Simulation summary

We ran MS2 on a neutral V_As center (site 3 of 5) in Al₄BAs₅ (Cm) (30-atom supercell, elemental reference states) (remark: doubtful: it includes the strain energy of another functional's geometry) and found that its energy of formation is 3.90 eV.
We ran SevenNet-0 (machine-learned potential) on a neutral V_Ge center in Mg₂GeSiO₆ (R3) (40-atom supercell, elemental reference states) and found that its energy of formation is 10.00 eV.
We ran PBE+D3(BJ) on a neutral O interstitial in Sn3GeO8 (Immm) (24-atom cell, from the pure elements) (remark: doubtful: it includes the strain energy of another functional's geometry) and found that its energy of formation is 2.44 eV.
When a neutral Ni_Ag center in Al₄AgNi₂Ru (P4/mmm) (32-atom supercell, elemental reference states) is calculated with LDA, the energy of formation is -1.35 eV.